crystal	space group	case	functional	remark	result	expt.
Pt₂TiSi	Pmc2₁	-	PET-OMAD-S (machine-learned potential)	-	Voigt–Reuss–Hill shear modulus 62.52 GPa; polycrystalline Young's modulus (Hill) 168.6 GPa	-
wurtzite Si₀.₅Ge₀.₅	P6₃mc	-	SevenNet-l3i5 (machine-learned potential)	-	Voigt–Reuss–Hill shear modulus 38.52 GPa; polycrystalline Young's modulus (Hill) 98.06 GPa; relative energy vs. the Imm2 polymorph 36.60 meV/atom; Poisson's ratio from the Hill-averaged bulk and shear moduli 0.273; Vickers hardness predicted by an empirical model 5.817 GPa; longitudinal sound velocity v_l (polycrystalline) 5.686 km s⁻¹	-
MnFeNi₆	P4/mmm	-	PET-OMat-S (machine-learned potential)	-	Voigt–Reuss–Hill shear modulus 93.01 GPa; polycrystalline Young's modulus (Hill) 236.4 GPa; c11 244.6 GPa; c12 134.8 GPa; c13 136.1 GPa; c33 245.0 GPa	-
Mo4GaCP2	P-3m1	-	SevenNet-0 (machine-learned potential)	-	Voigt–Reuss–Hill shear modulus 51.77 GPa; polycrystalline Young's modulus (Hill) 144.8 GPa; c11 286.2 GPa; c12 204.1 GPa; c13 207.5 GPa; c33 351.5 GPa	-
In₇BAs₈	Pmm2	-	PET-OMAD-S (machine-learned potential)	-	Voigt–Reuss–Hill shear modulus 25.09 GPa; polycrystalline Young's modulus (Hill) 65.71 GPa; Poisson's ratio from the Hill-averaged bulk and shear moduli 0.309; Vickers hardness predicted by an empirical model 3.789 GPa; longitudinal sound velocity v_l (polycrystalline) 4.024 km s⁻¹; S-wave velocity of the polycrystalline material 2.114 km s⁻¹	-
NiAl₇	C2/m	-	EAM (force field)	-	Voigt–Reuss–Hill shear modulus 32.89 GPa; polycrystalline Young's modulus (Hill) 87.68 GPa; Poisson's ratio from the Hill-averaged bulk and shear moduli 0.333; longitudinal sound velocity v_l (polycrystalline) 6.237 km s⁻¹; S-wave velocity of the polycrystalline material 3.120 km s⁻¹; Debye temperature from elastic wave velocities 420.6 K	-
rock-salt PbSe	-	-	GFN1-xTB (tight binding)	-	Voigt–Reuss–Hill shear modulus 48.78 GPa; polycrystalline Young's modulus (Hill) 125.3 GPa; c11 289.7 GPa; c12 0.47 GPa; c44 18.60 GPa; Poisson's ratio from the Hill-averaged bulk and shear moduli 0.284	shear modulus = 25.9 GPa (clausthalite), Young's modulus = 64.8 GPa, C11 = 123.7 GPa (rock salt, 298 K), C12 = 19 GPa (cubic), C44 = 15.53 GPa (cubic, single crystal, 298 K), Poisson's ratio = 0.27 (polycrystal)
TiO₂-B	-	-	GGA-PBE	-	Voigt–Reuss–Hill shear modulus 60.92 GPa; polycrystalline Young's modulus (Hill) 164.2 GPa	TiO2 (rutile, P42/mnm): shear modulus = 108.1 GPa (isotropic polycrystalline average), Young's modulus = 284.2 GPa (polycrystal, 298 K)
Nb₆InSi	Pm3̄	-	MACE-MPA-0 (machine-learned potential)	-	Voigt–Reuss–Hill shear modulus 71.70 GPa; polycrystalline Young's modulus (Hill) 184.5 GPa; c11 269.3 GPa; c12 81.38 GPa; c44 59.77 GPa	-
SrAl₂SnO₆	P4/mmm	-	rigid-ion Morse (force field)	-	Voigt–Reuss–Hill shear modulus 72.53 GPa; polycrystalline Young's modulus (Hill) 193.7 GPa; c11 238.9 GPa; c12 206.4 GPa; c13 137.7 GPa; c33 320.4 GPa	-
TiNb4VN6	P3m1	-	MACE-MPA-0 (machine-learned potential)	-	Voigt–Reuss–Hill shear modulus 98.14 GPa; polycrystalline Young's modulus (Hill) 264.2 GPa; c11 419.8 GPa; c12 189.4 GPa; c13 251.4 GPa; c33 349.6 GPa	-
Ga5InN4As2	P3m1	-	PET-MAD-S 1.6 (machine-learned potential)	-	Voigt–Reuss–Hill shear modulus 16.70 GPa; polycrystalline Young's modulus (Hill) 46.84 GPa; c11 171.4 GPa; c12 87.96 GPa; c13 26.47 GPa; c33 126.1 GPa	-
Zr₂N₂O	I4/mmm	-	GGA-PBE	-	Voigt–Reuss–Hill shear modulus 38.86 GPa; polycrystalline Young's modulus (Hill) 107.2 GPa; highest Γ-point phonon frequency of the simulation cell 800.7 cm⁻¹; Poisson's ratio from the Hill-averaged bulk and shear moduli 0.380; longitudinal sound velocity v_l (polycrystalline) 6.919 km s⁻¹; S-wave velocity of the polycrystalline material 3.048 km s⁻¹	-
HfZr₂CN₂	P3m1	-	PET-OMAD-S (machine-learned potential)	-	Voigt–Reuss–Hill shear modulus 147.7 GPa; polycrystalline Young's modulus (Hill) 365.9 GPa; c11 422.5 GPa; c12 127.4 GPa; c13 153.9 GPa; c33 386.6 GPa	-
TiNbPt₄Al₂	P4/mmm	-	PET-OMat-S (machine-learned potential)	-	Voigt–Reuss–Hill shear modulus 60.67 GPa; polycrystalline Young's modulus (Hill) 164.4 GPa; c11 238.9 GPa; c12 175.2 GPa; c13 143.1 GPa; c33 305.0 GPa	-
Ga5AlAs5Sb	P3m1	-	MACE-MPA-0 (machine-learned potential)	-	Voigt–Reuss–Hill shear modulus 29.76 GPa; polycrystalline Young's modulus (Hill) 77.00 GPa; c11 102.6 GPa; c12 46.17 GPa; c13 32.58 GPa; c33 132.2 GPa	-
ScY₂N₃	P3̄m1	same cell size and shape as GdY₂N₃	MACE-MPA-0 (machine-learned potential)	-	Voigt–Reuss–Hill shear modulus 96.16 GPa; polycrystalline Young's modulus (Hill) 222.7 GPa; c11 248.1 GPa; c12 48.59 GPa; c13 26.40 GPa; c33 277.4 GPa	-
InGaAlN₃	P3m1	-	PET-MAD-S 1.6+D3(BJ) (machine-learned potential)	-	Voigt–Reuss–Hill shear modulus 87.43 GPa; polycrystalline Young's modulus (Hill) 225.8 GPa; c11 319.0 GPa; c12 113.5 GPa; c13 92.63 GPa; c33 391.7 GPa	-
As₂Os₂O₇	Fd3̄m	-	SevenNet-0 (machine-learned potential)	-	Voigt–Reuss–Hill shear modulus 83.78 GPa; polycrystalline Young's modulus (Hill) 224.4 GPa; c11 335.4 GPa; c12 181.8 GPa; c44 88.76 GPa; Poisson's ratio from the Hill-averaged bulk and shear moduli 0.340	-
ZnZrH₆	R3̄m	-	PET-OMAD-S (machine-learned potential)	-	Voigt–Reuss–Hill shear modulus 32.06 GPa; polycrystalline Young's modulus (Hill) 86.65 GPa; c11 177.9 GPa; c12 59.98 GPa; c13 59.28 GPa; c33 161.2 GPa	-
Ba₂TiZrO₆	Fm3̄m	-	rigid-ion Morse (force field)	-	Voigt–Reuss–Hill shear modulus 89.40 GPa; polycrystalline Young's modulus (Hill) 228.1 GPa; c11 263.5 GPa; c12 122.8 GPa; c44 105.0 GPa	-
Na₃NbS₄	P4̄3m	-	GGA-PBEsol	-	Voigt–Reuss–Hill shear modulus 3.17 GPa; polycrystalline Young's modulus (Hill) 8.50 GPa; c11 21.88 GPa; c12 2.31 GPa; c44 1.13 GPa	-
AlIn₃PSb₃	R3m	-	LDA	-	Voigt–Reuss–Hill shear modulus 26.33 GPa; polycrystalline Young's modulus (Hill) 67.81 GPa; c11 93.62 GPa; c12 36.04 GPa; c13 29.80 GPa	-
Zn2SSe	P3m1	-	SevenNet-0 (machine-learned potential)	-	Voigt–Reuss–Hill shear modulus 25.50 GPa; polycrystalline Young's modulus (Hill) 67.38 GPa; c11 98.41 GPa; c12 49.25 GPa; c13 39.75 GPa; c33 111.2 GPa	-
K₂PbCuBr₆	Fm3̄m	-	PET-OMat-S (machine-learned potential)	-	Voigt–Reuss–Hill shear modulus 5.65 GPa; polycrystalline Young's modulus (Hill) 15.76 GPa; c11 34.54 GPa; c12 20.37 GPa; c44 4.85 GPa; Poisson's ratio from the Hill-averaged bulk and shear moduli 0.395	-
ordered In₀.₅Al₀.₅P	P4̄m2	same cell size and shape as GaAlP₂	MACE-MPA-0+D3(BJ) (machine-learned potential)	-	Voigt–Reuss–Hill shear modulus 28.42 GPa; polycrystalline Young's modulus (Hill) 79.28 GPa; c11 183.6 GPa; c12 78.22 GPa; c13 116.3 GPa; c33 140.7 GPa	-
K₂ReI₆	Fm3̄m	-	r²SCAN	not the ground state	Voigt–Reuss–Hill shear modulus 5.65 GPa; polycrystalline Young's modulus (Hill) 14.70 GPa; c11 17.18 GPa; c12 9.93 GPa; c44 7.61 GPa; maximum local spin moment 2.519 Bohr magnetons	-
TiIn3O6	R3	-	SevenNet-l3i5 (machine-learned potential)	-	Voigt–Reuss–Hill shear modulus 47.18 GPa; polycrystalline Young's modulus (Hill) 126.3 GPa; c11 224.7 GPa; c12 125.5 GPa; c13 92.15 GPa; c33 150.1 GPa	-
ordered Ga₀.₅Al₀.₅As	P3m1	-	r²SCAN	-	Voigt–Reuss–Hill shear modulus 45.20 GPa; polycrystalline Young's modulus (Hill) 112.7 GPa; c11 140.7 GPa; c12 48.05 GPa; c13 31.51 GPa	-
InNbO₂S₂	Cmmm	-	PET-MAD-S 1.6 (machine-learned potential)	-	Voigt–Reuss–Hill shear modulus 52.37 GPa; polycrystalline Young's modulus (Hill) 137.8 GPa; Poisson's ratio from the Hill-averaged bulk and shear moduli 0.316; longitudinal sound velocity v_l (polycrystalline) 6.182 km s⁻¹; S-wave velocity of the polycrystalline material 3.208 km s⁻¹; Debye temperature from elastic wave velocities 419.7 K	-
MgCuTe2	P3m1	-	PET-OMat-S (machine-learned potential)	-	Voigt–Reuss–Hill shear modulus 6.60 GPa; polycrystalline Young's modulus (Hill) 18.76 GPa; c11 48.35 GPa; c12 34.50 GPa; c13 33.03 GPa; c33 64.01 GPa	-
L12 NiAu₃	-	-	GGA-PBE	-	Voigt–Reuss–Hill shear modulus 19.60 GPa; polycrystalline Young's modulus (Hill) 56.26 GPa; c11 154.8 GPa; c12 140.0 GPa; c44 36.73 GPa; Poisson's ratio from the Hill-averaged bulk and shear moduli 0.435	-